| Formula | Case | Method | Remark | Result |
|---|---|---|---|---|
| non-crystalline In-Zn oxide of metal composition In:Zn = 2:1 | In atom (bonded to 6 O; 3.79 Å from the defect) at an O vacancy (charge +2; the missing O was bonded to 3 In; nearest metals In at 2.0 Å, In at 2.5 Å, In at 3.4 Å, In at 3.5 Å and In at 3.7 Å) | DFT-r2SCAN | such values missed their lab check, which had only other elements; a learned potential made the glass | C_Q(¹¹⁵In) -126 MHz; EFG tensor asymmetry 0.54 |
| amorphous mixed oxide of indium, gallium and zinc in the atomic proportions 10:1:1 | In atom (bonded to 5 O and 1 H; to 6 O without the defect; 2.16 Å from the defect) at an O vacancy holding one H (charge +1; as H on metal; the missing O was bonded to 2 In and 1 Ga; nearest metals In at 1.8 Å, In at 2.2 Å, Ga at 2.8 Å, In at 3.2 Å and In at 3.6 Å) | HSE06 on r2SCAN geometries | such values missed their lab check, which had only other elements; a learned potential made the glass | C_Q(¹¹⁵In) 243 MHz |